HfTiSi (space group I4/mmm, No. 139) by GGA-PBEsol → electronic DOS in a window of about ±0.2 eV centered on the Fermi energy 0.845 states/eV per atom, G_H 71.86 GPa, Young's modulus (Voigt–Reuss–Hill average) 185.0 GPa, second-order elastic constant C11 188.2 GPa, second-order elastic constant C12 143.0 GPa, second-order elastic constant C13 83.85 GPa
Co2NiZnN (space group P4/mmm) by r²SCAN → electronic DOS in a window of about ±0.2 eV centered on the Fermi energy 0.439 states/eV per atom, degree of spin polarisation around E_F -65.33 %, maximum atom-resolved spin moment 1.395 μ_B
In₂Al₃AsBi₄ (space group R3m, No. 160) by HISS → electronic DOS in a window of about ±0.2 eV centered on the Fermi energy 0.029 states/eV per atom
V₂In (space group I4/mmm, No. 139), [001] axis strained by +3%, remaining dimensions unchanged by GGA-PBEsol → electronic DOS in a window of about ±0.2 eV centered on the Fermi energy 0.717 states/eV per atom, average band velocity magnitude at E_F 3.493 10⁵ m/s, direction-averaged ω_p 4.017 eV, ħω_p,ab 4.725 eV, Drude plasma frequency for light polarized along c 1.941 eV, direction-averaged ρλ 12.58 10⁻¹⁶ Ω m²
ScHfZr3 (space group Cm) by r2SCAN+rVV10+SOC → electronic DOS in a window of about ±0.2 eV centered on the Fermi energy 1.402 states/eV per atom
ScIr₂AuB₂ (space group Cmmm, No. 65) by r²SCAN → electronic DOS in a window of about ±0.2 eV centered on the Fermi energy 0.371 states/eV per atom
TaWMo2N4 (space group Pmm2) by AM05 → electronic DOS in a window of about ±0.2 eV centered on the Fermi energy 0.473 states/eV per atom
H-phase Ti₂AlN by HSE → electronic DOS in a window of about ±0.2 eV centered on the Fermi energy 0.357 states/eV per atom
Pt₃Pd (space group I4/mmm, No. 139), biaxial ε_∥ = -1.5%, (001) plane by LDA (VWN) → electronic DOS in a window of about ±0.2 eV centered on the Fermi energy 1.848 states/eV per atom, average band velocity magnitude at E_F 3.244 10⁵ m/s
Ti2WZn (space group Fm-3m) by DFT-LDA → electronic DOS in a window of about ±0.2 eV centered on the Fermi energy 0.962 states/eV per atom, average band velocity magnitude at E_F 3.100 10⁵ m/s
ZnPd₂In (space group Fm-3m, No. 225) by HISS → electronic DOS in a window of about ±0.2 eV centered on the Fermi energy 0.276 states/eV per atom, average band velocity magnitude at E_F 12.92 10⁵ m/s
gamma-MoC (space group P-6m2) by GGA-PBEsol → electronic DOS in a window of about ±0.2 eV centered on the Fermi energy 0.209 states/eV per atom, average band velocity magnitude at E_F 5.795 10⁵ m/s
InGeSb (space group P63mc), on the lattice of InSnSb by HSE → electronic DOS in a window of about ±0.2 eV centered on the Fermi energy 0.335 states/eV per atom
MgY2Au (space group P4/mmm) by HISS → electronic DOS in a window of about ±0.2 eV centered on the Fermi energy 0.531 states/eV per atom, average band velocity magnitude at E_F 5.437 10⁵ m/s
Zr₄MgSiC₂ (space group P-6m2, No. 187) by r²SCAN → electronic DOS in a window of about ±0.2 eV centered on the Fermi energy 0.531 states/eV per atom
V6Pd2CuAu (space group Amm2), -3% uniaxial strain along [001], other dimensions held by HSE → electronic DOS in a window of about ±0.2 eV centered on the Fermi energy 0.531 states/eV per atom, strain energy 9.179 meV atom⁻¹, applied uniaxial stress (σ > 0 for tension) -7.444 GPa